When NiPtPd2Si4 in Pm is calculated with SCAN (remark: doubtful: it includes the strain energy of another functional's geometry), the enthalpy of formation is -0.61 eV atom⁻¹.
When Si3Sb4 in P31c is calculated with DFT-PBEsol, the enthalpy of formation is 0.31 eV atom⁻¹.
We ran DFT-PBEsol on ordered RuSi0.25Ge0.75 in R3 and found that its enthalpy of formation is -0.41 eV atom⁻¹.
We ran DFT-r2SCAN on In2IrLi in Fm-3m and found that its enthalpy of formation is -0.42 eV atom⁻¹.
We ran DFT-PBEsol on AuCuTe in Cmcm and found that its enthalpy of formation is 0.11 eV atom⁻¹.
When Co2MoHfSi2 in Pmc2_1 is calculated with DFT-PBE, the enthalpy of formation is -0.70 eV atom⁻¹.
When cesium zirconium iodide in Fm-3m is calculated with DFT (LDA), the enthalpy of formation is -1.63 eV atom⁻¹.
When Cu3CdS4 in P4mm is calculated with DFT-r2SCAN (remark: doubtful: it includes the strain energy of another functional's geometry), the enthalpy of formation is -0.13 eV atom⁻¹.
When ordered KCl0.8I0.2 in P4/mmm is calculated with DFT-PBEsol (remark: doubtful: it includes the strain energy of another functional's geometry), the enthalpy of formation is -1.79 eV atom⁻¹.
We ran DFT-r2SCAN on tantalum phosphide in P-6m2 and found that its enthalpy of formation is -1.01 eV atom⁻¹.
When titanium mononitride in P6_3/mmc is calculated with DFT-r2SCAN, the enthalpy of formation is -1.84 eV atom⁻¹. As measured, TiN (fcc metal lattice, Fm-3m) has a formation enthalpy of -337.9 kJ/mol (298 K).
When ordered In0.25Ga0.25Al0.5Sb in Cm is calculated with SCAN, the enthalpy of formation is -0.19 eV atom⁻¹.
We ran PET-OMat-S (machine-learned potential) on Ti4GeCSn2 in Pm and found that its enthalpy of formation is -0.07 eV atom⁻¹.
We ran MACE-MPA-0 (machine-learned potential) on AgLiO in R3m and found that its enthalpy of formation is -0.90 eV atom⁻¹.
When Pb3RbCs2I9 in P-3m1 is calculated with DFT-PBE, the enthalpy of formation is -1.12 eV atom⁻¹.
We ran PET-OMat-S (machine-learned potential) on MgS in P63mc and found that its enthalpy of formation is -1.42 eV atom⁻¹. Experiment gives MgS (Fm-3m) a formation enthalpy of -333 kJ/mol.
When TaSbSe5 in I4mm is calculated with DFT-PBEsol, the enthalpy of formation is 0.10 eV atom⁻¹.
We ran PET-MAD-S 1.6 (machine-learned potential) on InLiK4F8 in C2/m and found that its enthalpy of formation is -2.99 eV atom⁻¹.
When Zr2Eu2BaS7 in I4/mmm is calculated with PBE+U, the enthalpy of formation is -2.09 eV atom⁻¹.
When NaIO2Cl2 in Cmcm is calculated with LAK (remark: doubtful: it includes the strain energy of another functional's geometry), the enthalpy of formation is -0.99 eV atom⁻¹.
We ran DFT-PBE on RhAg3Sn4 in P2/m (remark: doubtful: it includes the strain energy of another functional's geometry) and found that its enthalpy of formation is -0.06 eV atom⁻¹.
We ran r2SCAN+rVV10 on Ti2ZrWSi4 in Pm (remark: doubtful: it includes the strain energy of another functional's geometry) and found that its enthalpy of formation is -0.60 eV atom⁻¹.
We ran DFT (LDA) on InAuCa2O4 in P4/mmm (remark: doubtful: it includes the strain energy of another functional's geometry) and found that its enthalpy of formation is -1.85 eV atom⁻¹.
We ran DFT-r2SCAN on TaHfC2 in R-3m (remark: doubtful: it includes the strain energy of another functional's geometry) and found that its enthalpy of formation is -0.98 eV atom⁻¹.